Simulation summary

DFT-PBEsol gives MgHfZrAg [P4mm] a V/N of 20.3 Å³ per atom. r²SCAN+D3(BJ) gives C4H7BrClNS2 [Cc] (under 2 GPa pressure) a V/N of 11.5 Å³ per atom. DFT (LDA) predicts that SiC2N4 [Pn-3m] (+1.2% equibiaxial strain in (111)) has a calculated band-gap energy of 4.21 eV. WC gives Ru3Pt2NiAl2 [P4/mmm] an average DOS within approximately ±0.2 eV of the Fermi level of 0.954 states/eV per atom. DFT-PBEsol predicts that V5WFe4 [P4/mmm] has an elastic stiffness coefficient c11 of 344.5 GPa, an elastic stiffness coefficient c12 of 202.6 GPa, an elastic stiffness coefficient c13 of 168.9 GPa, an elastic stiffness coefficient c33 of 363.7 GPa, an elastic stiffness coefficient c44 of 67.90 GPa and a Hill-averaged Poisson ratio of 0.357. DFT (r2SCAN) gives BePb3S2Se2 [R3m] a harmonic mean of the directional hole effective masses of 0.674 m_e. PBEsol+U predicts that Eu2H3Cl [P-3m1] has a net magnetization of 2.33 μB per atom. DFT (r2SCAN) predicts that Nb3ZnIn2 [P4/mmm] (at 6 GPa) has a volume strain ε_V of -3.776 %.